Computed values

When Al₈La₃Pd₃ in Immm is calculated with r2SCAN, the bulk modulus is 86 GPa. When PS₂Sc₃ in Immm is calculated with r2SCAN, the bulk modulus is 103 GPa.